DFT results

compound  symmetry  system  theory  remark  result
Nb₂Ru₆B  Fm-3m, #225  (111)-oriented surface, 13.6 Å film  r2SCAN+D3(BJ)-ATM  -  electronic DOS in a window of about ±0.2 eV centered on the Fermi energy 0.876 states/eV per atom
Ba₂SrPbSe₄  P2/m, #10  neutral barium-site vacancy (V_{Ba}) (site 2 of 2), 32-atom cell  LDA  -  net μ_spin per cell 0.003 Bohr magnetons; largest on-site spin moment 0.000 Bohr magnetons
Lu₂Cu₂SrPbSe₆  Amm2, #38  -  HISS  -  effective mass of electrons 0.57 m_0
Ba₄GeP  P4/mmm, #123  -  MVS  doubtful: the average over energy may be far from the value at the Fermi level itself, and can even change the other way  electronic DOS in a window of about ±0.4 eV centered on the Fermi energy 0.483 states/eV per atom
Ni2CuSb  Fm-3m  (110) surface, 4.2 Å film  HSE12s+SOC  doubtful: it includes the strain energy of another functional's geometry  surface energy γ 1.22 J m-2
PdNi4Cu4  I4/mmm  (110) surface, 10.7 Å film  HISS  doubtful  electron work function 4.32 eV
Ba2RuAlO6  R-3m  neutral Al vacancy (site 2 of 2), 40-atom cell  r2SCAN  not the ground state  avg. 1NN radial relaxation around the defect (+ outward, − inward) 0.116 Å; largest atomic shift in the host crystal 0.244 Å
AuCuIn₂Te₄  I-42m, #121  mercury atom occupying a gold lattice site (Hg_{Au}), 1 in 5  r2SCAN  doubtful  ΔE_sub 0.17 eV
SmCoGe  Pnma, #62  -  MACE-MPA-0 (machine-learned potential)  -  wavenumber of the lowest-lying optical phonon at the Brillouin zone centre (negative if imaginary) 87.64 cm^-1
Ti₂WCu  P4/mmm, #123  -  PET-OMAD-S (machine-learned potential)  -  formation energy per atom -0.07 eV per atom
TaGa2Al  -  (100) film, about 11 Å thick ({110} on the underlying tetragonal axes), with Sn for the outermost Al  PBEsol  -  nearest-neighbor distance averaged over all atoms 2.696 Å; thickness t measured between outermost atomic centres 10.55 Å; distance from a substituent to the closest unsubstituted atom of the slab 2.990 Å
MgPSe₃  -  nanosheet  HISS  -  E_vac − E_CBM 3.34 eV
Al2SiS  I-42d  (110) surface, 3.9 Å film  WC  -  ionization potential 5.16 eV
BeCd₃Se₄  P-43m, #215  -  r2SCAN  -  K_0 58 GPa
Cu₂CrS₄  P-42m, #111  -  rVV10  -  wavenumber of the lowest-lying optical phonon at the Brillouin zone centre (negative if imaginary) 89.93 cm^-1
TiSnSSe₃  Cm, #8  nanosheet, 1 layer  MACE-MPA-0 (machine-learned potential)  doubtful: it includes the strain energy of another functional's geometry  formation energy per atom -0.71 eV per atom
Hf₃Zr₄VN₈  R-3m, #166  -  SOGGA  -  electronic DOS in a window of about ±0.4 eV centered on the Fermi energy 0.331 states/eV per atom; spin polarization around the Fermi energy 2.29 %; largest on-site spin moment 1.444 Bohr magnetons
LaYMn4Si4  P4/mmm  V substituting for Mn, 1 in 12  r2SCAN  doubtful: the cells may be in different spin or electronic states, so their differences needn't come from the stated change  electronic DOS in a window of about ±0.4 eV centered on the Fermi energy 0.550 states/eV per atom; spin polarization around the Fermi energy -32.97 %; net μ_spin per cell 36.45 Bohr magnetons; largest on-site spin moment 3.647 Bohr magnetons
Ca₂SiGeO₆  Fm-3m, #225  -  r2SCAN  doubtful: the cell and its end members may not have kept one structure  formation energy referenced to the Pm-3m phases of CaSiO₃ and CaGeO₃ 1.172 meV/atom
NaCr₅Se₈  C2/m, #12  neutral selenium-site vacancy (V_{Se}) (site 4 of 4), 28-atom cell  r2SCAN  -  avg. 1NN radial relaxation around the defect (+ outward, − inward) 0.151 Å
In₃Ga₂P₂As₃  Cm, #8  (010)-oriented surface, 8.2 Å film  LDA  -  theoretical E_g^dir 1.141 eV
YScPt  P31m  Ti substituting for Y, 1 in 9  OFR2  doubtful: it includes the strain energy of another functional's geometry  ΔE_sub 1.18 eV
HgIn4P4S  R3m  (11-20) surface, 6.2 Å film  r2SCAN  -  surface energy γ 0.66 J m-2
Al₃AsSb₂  P6₃mc, #186  neutral antimony interstitial (Sbᵢ), 48-atom cell  r2SCAN+D4  doubtful: the moment doesn't fit the electron count, so bands are partly filled on this k-mesh  net μ_spin per cell 0.778 Bohr magnetons; largest on-site spin moment 0.067 Bohr magnetons
GeBi₄Se₇  P-3m1, #164  zinc atom occupying a bismuth lattice site (Zn_{Bi}) (site 2 of 2), 1 in 12  N12  doubtful: it includes the strain energy of another functional's geometry  ΔE_sub 0.71 eV
VCr4Al  P4/mmm  (101) surface, 8.2 Å film  PBEsol  -  nearest-neighbor distance averaged over all atoms 2.335 Å; film thickness (nucleus to nucleus) 6.877 Å; shortest interatomic contact 2.147 Å
Ag₃TeSeS₂F  Cm, #8  -  PBEsol  doubtful: the cell and its end members may not have kept one structure  formation energy referenced to the R3m phases of Ag₃TeS₃F and Ag₃TeSe₃F -4.655 meV/atom
Sc₂NbZn  P4/mmm, #123  molybdenum atom occupying a niobium lattice site (Mo_{Nb}), 1 in 8  PBEsol  doubtful: the average over energy may be far from the value at the Fermi level itself, and can even change the other way  electronic DOS in a window of about ±0.4 eV centered on the Fermi energy 0.937 states/eV per atom
Ta4FePt  P4/mcc  (101) surface, 7.9 Å film  r2SCAN  -  nearest-neighbor distance averaged over all atoms 2.485 Å; film thickness (nucleus to nucleus) 6.438 Å; shortest interatomic contact 2.306 Å
Ru₄Rh₃Co₅  P3m1, #156  -  r2SCAN+rVV10  -  electronic DOS in a window of about ±0.4 eV centered on the Fermi energy 1.033 states/eV per atom; spin polarization around the Fermi energy -8.72 %; largest on-site spin moment 2.077 Bohr magnetons
Zr₂CoNi₉  P4/mmm, #123  neutral nickel-site vacancy (V_{Ni}) (site 1 of 4), 48-atom cell  PBEsol  -  electronic DOS in a window of about ±0.4 eV centered on the Fermi energy 0.757 states/eV per atom; spin polarization around the Fermi energy -54.96 %; net μ_spin per cell 15.71 Bohr magnetons; largest on-site spin moment 2.016 Bohr magnetons
Ta₂Se  P4/nmm, #129  nanosheet, 3 layers  rMS-RPBEl  -  electron work function 3.51 eV